Computed values

crystal	method	remark	result
amorphous Ge32Ga10Se58	r²SCAN	a learned potential made the glass	static dielectric constant 14.6
glassy germanium-antimony-selenium (16 at.% Ge, 11 at.% Sb and 73 at.% Se)	r²SCAN with HSE06's shift	a learned potential made the glass	refractive index at 1550 nm 2.729
amorphous Si75Zr17B8 oxide	r²SCAN	a learned potential made the glass	static dielectric constant 5.11
glassy In26.8Zn16.5O56.7	r²SCAN	a learned potential made the glass	static dielectric constant 13.6
melt-quenched amorphous Fe5Co4Nb	r²SCAN	a learned potential made the glass	density 8.270 g/cm³; mean coordination 12.7; mean bond length 2.602 Å; formation energy 0.0817 eV/atom
glassy Zn32.9Al8.2Sn4.6O54.3	r²SCAN with HSE06's shift	a learned potential made the glass	refractive index at 633 nm 1.952
glassy Hf20.6Al9.8Ge4.5O65	r²SCAN	a learned potential made the glass	static dielectric constant 13.7
glassy BN:H (74 at.% B, 8 at.% N and 18 at.% H, mass density 2.158 g cm⁻³)	r²SCAN+rVV10	a learned potential made the glass	Young's modulus 258 GPa; mean coordination 5.58; mean bond length 1.757 Å; formation energy -0.0122 eV/atom; pressure 1.7 GPa
glassy Si27.2B11.1O43.2N18.5	r²SCAN	a learned potential made the glass	static dielectric constant 4.66
amorphous Sn76Hf24 oxide	r²SCAN	a learned potential made the glass	static dielectric constant 14.6
glassy Ge17.3Si10Hf6O66.7	r²SCAN with HSE06's shift	a learned potential made the glass	theoretical Tauc gap 5.50 eV; refractive index at 633 nm 1.618
glassy In19.5Sn10.7Zn9.5O60.2	r²SCAN with HSE06's shift	a learned potential made the glass	refractive index at 633 nm 2.125
glassy germanium-antimony-selenium-sulfur (18 at.% Ge, 31 at.% Sb, 10 at.% Se and 41 at.% S)	r²SCAN	a learned potential made the glass	static dielectric constant 16.6
glassy Al30.6Zr6Sr3.6O56.2N3.6	r²SCAN+rVV10	a learned potential made the glass	density 3.705 g/cm³; Young's modulus 138 GPa; mean coordination of the cations 4.96; mean bond length 1.972 Å; formation energy -3.17 eV/atom
glassy arsenic-tellurium-selenium (40 at.% As, 38.4 at.% Te and 21.6 at.% Se)	a learned potential	-	density 5.004 g/cm³; number density 31.38 atoms/nm³; mean coordination 2.47
glassy Sn15.3Zn14.9Si8O61.7	r²SCAN with HSE06's shift	a learned potential made the glass	refractive index at 633 nm 1.910
amorphous Ti39Ge32Ta29 oxide	r²SCAN+rVV10	a learned potential made the glass	density 5.020 g/cm³; Young's modulus 72.3 GPa; mean coordination of the cations 5.01; mean bond length 1.881 Å; formation energy -2.70 eV/atom
glassy arsenic-antimony-tellurium-sulfur (27 at.% As, 6 at.% Sb, 50.9 at.% Te and 16.1 at.% S)	r²SCAN+D3	a learned potential made the glass	theoretical gap without tail states 1.12 eV
glassy Si22.4Al9.6B3.6O64.5	r²SCAN with HSE06's shift	a learned potential made the glass	theoretical Tauc gap 6.92 eV; refractive index at 633 nm 1.512
amorphous Si95Ti5 oxide	r²SCAN+rVV10	a learned potential made the glass	density 2.240 g/cm³; Young's modulus 67.0 GPa; mean coordination of the cations 4.03; mean bond length 1.632 Å; formation energy -2.99 eV/atom
glassy Si12.5P9.1B7.1Al5.1O66.2	r²SCAN	a learned potential made the glass	static dielectric constant 4.30
glassy Zn35.1Ge9.9O55	r²SCAN+rVV10	a learned potential made the glass	density 5.229 g/cm³; Young's modulus 82.2 GPa; mean coordination of the cations 4.21; mean bond length 1.940 Å; formation energy -1.62 eV/atom
amorphous Hf38La33Si29 oxide	r²SCAN+rVV10	a learned potential made the glass	density 6.291 g/cm³; Young's modulus 89.8 GPa; mean coordination of the cations 5.82; mean bond length 2.170 Å; formation energy -3.54 eV/atom
amorphous Hf75Si25 oxynitride with 50% N	r²SCAN with HSE06's shift	a learned potential made the glass	theoretical Tauc gap 3.55 eV; refractive index at 633 nm 2.305
glassy germanium-silicon-antimony-tellurium (16 at.% Ge, 23 at.% Si, 10 at.% Sb and 51 at.% Te)	r²SCAN with HSE06's shift	a learned potential made the glass	refractive index at 1550 nm 3.805
amorphous Ta55Al25La13Si7 oxide	r²SCAN+rVV10	a learned potential made the glass	density 6.424 g/cm³; Young's modulus 96.6 GPa; mean coordination of the cations 5.47; mean bond length 2.018 Å; formation energy -3.17 eV/atom
glassy Ta16.9Ba7.6Si5Zr3.6O66.9	r²SCAN+rVV10	a learned potential made the glass	density 6.313 g/cm³; Young's modulus 74.0 GPa; mean coordination of the cations 6.13; mean bond length 2.228 Å; formation energy -3.19 eV/atom
glassy Zn15.9Sn12.6Ga12.2O59.3	r²SCAN	a learned potential made the glass	static dielectric constant 13.2
glassy germanium-antimony-selenium-sulfur (36 at.% Ge, 15 at.% Sb, 44 at.% Se and 5 at.% S)	r²SCAN with HSE06's shift	a learned potential made the glass; this method failed a lab check: Tauc gap, between like materials	theoretical Tauc gap 0.804 eV
glassy titanium-silicon-boron (50 at.% Ti, 33 at.% Si and 17 at.% B)	r²SCAN	a learned potential made the glass	density 4.204 g/cm³; mean bond length 2.670 Å; formation energy -0.496 eV/atom
glassy Hf23.3Te10O66.7	r²SCAN	a learned potential made the glass	static dielectric constant 18.4
glassy Hf16Nb11.4Ta3.4O69.1	r²SCAN with HSE06's shift	a learned potential made the glass	theoretical Tauc gap 4.33 eV; refractive index at 633 nm 2.128